Task: estimate the HSE06 on r2SCAN geometries result for an In atom (neighbours O at 2.09, 2.09, 2.14, 2.19 and 2.27 Å; nearest metal Zn at 2.90 Å; 4.08 Å from the defect) at an O vacancy holding one H (charge 0; as H on metal; the missing O was bonded to 2 In and 1 Ga; nearest metals Ga at 1.7 Å, In at 1.9 Å, Ga at 3.3 Å, In at 3.4 Å and Zn at 3.7 Å) in amorphous InGaZnO4 of low density (4.75 g/cm³) (remark: a learned potential made the glass; this form is never the stable one in HSE06).
Answer: local s spin magnetization inside the PAW sphere 0.008 electrons, p-electron spin moment of the atom within its PAW sphere 0.006 electrons and n_d↑ − n_d↓ in the atom's PAW sphere 0.002 electrons